Compound & Case & Theory & Remark & ¹⁷O quadrupolar coupling constant C_Q [MHz] \\
\hline
amorphous InGaZnO4 with a low mass density of 5.24 g cm⁻³ & O atom (bonded to 1 In and 2 Ga; 3.35 Å from the defect) at an O vacancy holding two H (charge +2; as one H on metal and a hydroxyl; the missing O was bonded to 2 Ga and 2 Zn; nearest metals Ga at 1.8 Å, Ga at 1.9 Å, Zn at 2.6 Å, Zn at 3.4 Å and Zn at 3.6 Å) & HSE06 on r²SCAN geometries & such values missed their lab check; a learned potential made the glass; includes a lasting rearrangement of the glass & 6.03 \\